Calculated properties

DD-PBE0 on HSE06 geometries predicts that Li in an interstitial position next to Pt at a substitutional site in diamond cubic silicon (charge -1, spin 1, about Cs symmetry, nucleus: Si with 4 Si at 2.35 to 2.36 Å, 3.82 Å from the atom with the most spin, mean of 2 alike) (remark: the ground state is unsure; sensitive to the k-mesh) has a Voronoi atomic spin population ρ of 0.040 electrons.
r²SCAN predicts that Si on Hf's site in HfO2 [Pca21] (net spin 1 μB at charge +1 and 0 μB at charge 0) (remark: such energies were too low in their lab check) has a vertical optical emission energy, conduction band to defect, charge +1 before capture of 3.11 eV and a vertical absorption energy for exciting a valence band electron to the defect at charge +1 of 1.83 eV.
r²SCAN gives Ti substituted on the Co sublattice at the Si-terminated CoSi2(111) ‖ N-terminated WC-type TaN(0001) coincidence interface (solute at an Co site, 0.6 Å from the interface plane, 0.86 nm² of interface per solute atom, matching 7:12 surface unit cells, rotated 10.9°, TaN at -2.2% and -2.2% strain) (remark: not checked against measurements; an idealized interface, with no sites tried inside the TaN; a lower structure may exist; the clean interface may be only metastable; the solute relaxes over 1 Å off that site) a segregation energy from its most stable form, off the lattice sites beside an empty Co site, in bulk CoSi2 (negative if bound) of -2.68 eV.
rev-vdW-DF2 predicts that the surface reaction SiCl4(a) → SiCl3(a) + Cl(a) on the Si termination of tetragonal WSi2(112) in the presence of 4.8 preadsorbed Cl atoms per nm² (supercell area of 1.24 nm²) (remark: this method missed its lab check on clean surfaces' barriers; the barrier may be too high, as the path starts above the reactants' lowest state; the surface itself rearranges; the layer rearranges into a higher form than its reference, and a lower one may exist) has an Ea from the adsorbed reactant of 1.67 eV and an apparent activation energy relative to the gas-phase reactant of 1.42 eV.
PBEsol on HSE06 geometries predicts that Fe on Ga's site next to interstitial N in wurtzite GaN [P63mc] (charge +2, spin 2, about C1 symmetry, nucleus: Ga with 4 N at 1.93 to 1.97 Å, 3.19 Å from the atom with the most spin) (remark: may be spin-contaminated) has a ⁶⁹Ga nuclear quadrupole coupling eQV_zz/h of 7.69 MHz and a Voronoi atomic spin population ρ of 0.012 electrons.
harmonic transition-state theory on r2SCAN+rVV10//rev-vdW-DF2 predicts that the dissociation of adsorbed AlCl3 into adsorbed AlCl2 and Cl on Al/Rh-terminated RhAl(110) with 15.8 preadsorbed Al atoms per nm² (supercell area of 1.01 nm²) (remark: the same calculation in rev-vdW-DF2 missed its lab check on clean surfaces' barriers; the surface itself rearranges; may be too fast, as any rise to the separated fragments isn't counted) has a 200 °C forward rate constant, log10(k/s⁻¹) of 11.0, a 300 °C forward rate constant, log10(k/s⁻¹) of 11.3, a 400 °C forward rate constant, log10(k/s⁻¹) of 11.5 and a log10 of the reactive uptake coefficient per gas-surface collision at T = 300 °C of 0.0.
r²SCAN gives interstitial Sc in Ta5N6 [P63/mcm] a q_Bader(Sc) of 1.80 e, a local magnetic moment on Sc of 0 μB, a relaxation volume ΔV_rel of 7.4 Å^3 and a shortest scandium-nitrogen distance of 2.18 Å.
r2SCAN on r2SCAN+rVV10 geometries gives the reaction B-O + H2S → B-SH + H-O of one molecule with one B-O bond in borophosphosilicate glass (Si28B6P4O75, B:P:Si = 3:2:14) (one site chosen for a low-lying TS, bond length 1.37 Å, attacked B neighbors: 3 O, leaving O neighbors: 1 B + 1 Si, B–O–Si angle: 118°) (remark: not checked against measurements; the glass is a bond-switching model) an encounter complex energy relative to the infinitely separated molecule and glass of -0.19 eV.
rev-vdW-DF2//r2SCAN+rVV10 predicts that the removal of one surface atom as H2O(g) on fluorinated anatase TiO2(001) (4.7 terminal F per nm²) with 1.6 HF per nm² adsorbed on it (1.28 nm² supercell) (remark: not checked against measurements; a rebuilt layer, which a real surface needn't reach; an upper bound) has a minimum removal energy over the sites sampled, any ligands coming from the surface of 1.15 eV.
HSE predicts that Li on Mg's site in MgO [Fm-3m] (charge 0, spin 1/2, about C4v symmetry, nucleus: O with 5 Mg at 2.06 to 2.09 Å and 1 Li at 2.15 Å, 3.0 Å from the atom with the most spin, mean of 4 alike) (remark: HSE06, which gave the structure, may spread the hole too far) has an oxygen-17 hyperfine interaction tensor eigenvalue closest to zero of 3.80 MHz, an oxygen-17 hyperfine interaction tensor eigenvalue with the middle absolute value of 3.82 MHz, a largest-magnitude principal value of the ¹⁷O hyperfine tensor of -17.2 MHz and a core contribution to the ¹⁷O Fermi contact term of 5.78 MHz.
r²SCAN gives the W-H pair (W on Ru's site and interstitial H) in Ru [P63/mmc] (96-site supercell, 4.51 Å apart, sharing 1 host neighbour, H beside 6 Ru) a shortest hydrogen-ruthenium distance of 1.91 Å.
ωB97M-V//ωB97X-D3(BJ) predicts that the gas-phase reaction HfCp2Cl2 + cyclo[CH2SiH2CH2SiH2] → Hf(CH2SiH2CH2SiH2Cl)Cp2Cl (second reactant: a molecular model of a carbosilane ring of two Si; surface modeled: a low-k organosilicate) (remark: not checked against measurements; another of the model's groups binds in the highest saddle, which may lie too low) has an enthalpic barrier at 298 K from infinitely separated reactants along the singlet reaction path of 132.5 kJ/mol.